Formula & Space group & System & Method & Result \\
\hline
Ru4Ge3Si & R3 & +2% isotropic strain within the (11-20) plane & DFT (PBE) & lattice constant c 8.499 Å; density 9.208 g/cm³; mean distance to the nearest neighbour 2.456 Å; shortest distance from Ge to its first shell of neighbours 2.454 Å; longest distance from Ge to its first shell of neighbours 3.090 Å; strain normal to the (11-20) plane -1.355 % \\
HfMoN2 & P-6m2 & +1.6% isotropic strain within the (10-10) plane & DFT (PBEsol) & lattice constant c 5.858 Å; density 11.48 g/cm³; mean distance to the nearest neighbour 2.191 Å; shortest distance from Mo to its first shell of neighbours 2.153 Å; longest distance from Mo to its first shell of neighbours 2.173 Å; strain normal to the (10-10) plane -1.044 % \\